| Formula | Space group | System | Method | Result |
|---|---|---|---|---|
| RbLiCrO4 | P31c, #159 | temperature: 300 | Boltzmann equation in PET-MAD, on a structure that the potential relaxed and DFT didn't | average phonon linewidth-to-frequency ratio at room temperature from the Boltzmann transport equation with a machine-learned interatomic potential 17.09 % |
| triclinic FeVO4 | P-1 | temperature: 300 | Boltzmann equation in PET-OMat, on a structure that the potential relaxed and DFT didn't | average phonon linewidth-to-frequency ratio at room temperature from the Boltzmann transport equation with a machine-learned interatomic potential 2.19 %; ratio of coherences' conductivity κ_C to total lattice thermal conductivity at room temperature (Boltzmann equation, machine-learned force field) 13.37 %; relative weight of the four-phonon channel in the scattering of phonons that carry heat, from MLIP-based Boltzmann transport at room temperature 9.6 %; MLIP-BTE mean free path Λ_50 at 50% thermal conductivity accumulation at room temperature 34.5 nm |